crystal  method  activation barrier relative to the adsorbed reactant [eV]
the reaction SiOH* → OH* + Si* on Mo(110)  RPBE//rev-vdW-DF2  1.10
the reaction CH3N* → CH2N* + H* on Al-terminated γ-TiAl(110)  RPBE//rev-vdW-DF2  1.03